Calculations on SrAl2TeO6 (C2/c) with r²SCAN yield a mean atoms-in-molecules (AIM) charge on Sr of 1.65 e, a mean atoms-in-molecules (AIM) charge on Al of 2.56 e, a mean atoms-in-molecules (AIM) charge on Te of 2.45 e and a mean atoms-in-molecules (AIM) charge on O of -1.54 e.